Computed values

formula  space group  method  result  experimental value
Ba3Tb2O4(O2)2  Cmce  r²SCAN  density 6.50 g/cm³; energy above competing phases 120 meV/atom  -
As4O6  P6_3/mmc  r2SCAN+rVV10  density 3.63 g/cm³; energy above competing phases 35 meV/atom; cohesive energy 4.20 eV/atom  As4O6 (amorphous): density 3.79 g/cm³; As4O6 (arsenolite, Fd-3m): cohesive energy 4.1007 eV per atom (0 K)
GaAl(BO3)2  R-3  r²SCAN  density 4.32 g/cm³; energy above competing phases -1 meV/atom; cohesive energy 6.24 eV/atom  -
Rh5Pt2  R-3m  r²SCAN  density 15.12 g/cm³; energy above competing phases 21 meV/atom; cohesive energy 5.51 eV/atom; states at Fermi level 1.39 per eV per atom  -
Sn3Si2O(PO4)6  R-3  r²SCAN  density 3.19 g/cm³; energy above competing phases -5 meV/atom; cohesive energy 5.44 eV/atom  -
SrCaHf2O6  Pmc21  r²SCAN  density 7.31 g/cm³; cohesive energy 7.01 eV/atom  -
MgAl2TiO6  R3  r2SCAN+U  density 3.98 g/cm³  -
NbRh4Zn5  Cmmm  r²SCAN  density 9.96 g/cm³; energy above competing phases 25 meV/atom; cohesive energy 4.04 eV/atom; states at Fermi level 0.22 per eV per atom  -
LaBiO3  C2/m  r2SCAN+U  density 7.35 g/cm³; energy above competing phases 41 meV/atom  -
MgHfSi2Te6  R3  r²SCAN  density 5.29 g/cm³; energy above competing phases 8 meV/atom; cohesive energy 3.67 eV/atom  -
ZrIrAl  Pnma  HSE  density 9.98 g/cm³; energy above competing phases -11 meV/atom  -
MoRe4C3  P-6m2  r²SCAN  density 16.22 g/cm³; energy above competing phases 3 meV/atom; cohesive energy 7.43 eV/atom; states at Fermi level 0.23 per eV per atom  -
TiVO4(OH)  Pnma  r2SCAN+U+rVV10  density 3.18 g/cm³; energy above competing phases 8 meV/atom  -
YSe2  Immm  r²SCAN  density 5.29 g/cm³; energy above competing phases 34 meV/atom; cohesive energy 4.87 eV/atom  -
Zr4TiC2N3  C2/m  r²SCAN  density 6.64 g/cm³; energy above competing phases 51 meV/atom; cohesive energy 7.27 eV/atom; states at Fermi level 0.30 per eV per atom  -
CaZr2N3  I4/mmm  GGA-PBEsol  density 5.94 g/cm³; energy above competing phases 100 meV/atom; states at Fermi level 0.19 per eV per atom  -
Pb7PdCr8O32  P1  r²SCAN  density 5.77 g/cm³; energy above competing phases 35 meV/atom; cohesive energy 4.65 eV/atom  -
Ba2YO3  I4mm  r2SCAN+rVV10  density 5.23 g/cm³; energy above competing phases 64 meV/atom; cohesive energy 5.90 eV/atom; states at Fermi level 0.04 per eV per atom  -
tetragonal Mn2Sb  -  r²SCAN  density 6.80 g/cm³; energy above competing phases -2 meV/atom; cohesive energy 3.17 eV/atom; states at Fermi level 0.53 per eV per atom  density 6.99 g/cm³ (tetragonal)
cubic Laves phase ThIr2  -  r²SCAN  density 18.11 g/cm³; energy above competing phases 7 meV/atom; cohesive energy 7.59 eV/atom; states at Fermi level 1.04 per eV per atom  -
CaN2  I4/mmm  r²SCAN  density 2.92 g/cm³; energy above competing phases -71 meV/atom; cohesive energy 4.53 eV/atom  -
MgTiMoO6  P3  r²SCAN  density 4.42 g/cm³; cohesive energy 5.92 eV/atom  -
Mn4CoAs4  I4/m  r²SCAN  density 6.37 g/cm³; cohesive energy 3.61 eV/atom; states at Fermi level 0.21 per eV per atom  -
Na2AgSb  Cmcm  r2SCAN+rVV10  density 4.46 g/cm³; energy above competing phases -30 meV/atom; cohesive energy 2.48 eV/atom  -